DFT results

interfacial C at coincident Ru(0001)/low-quartz SiO₂(0001) (O-terminated), minimum-energy interstitial site, 1 solute atom/0.82 nm², supercell matching 13:4 surface cells, rotation θ = 13.9°, ε(SiO₂) = -0.9%, -0.9% by DFT-r2SCAN (remark: not checked against measurements; an idealized interface, with no sites tried inside the SiO2) -> solute binding energy relative to an interstitial site in bulk Ru, negative if bound -1.44 eV